Simulation summary

We ran PBEsol on HSE06 geometries on Vac_Al in θ-Al₂O₃ (defect charge 0, S = 3/2, Al position (4 × O, d_avg = 1.77 Å), ~C2 point symmetry) (remark: the ground state is unsure) and found that its net unpaired spin on all aluminum atoms combined is -0.03 electrons and its net unpaired spin on all oxygen atoms combined is 3.03 electrons.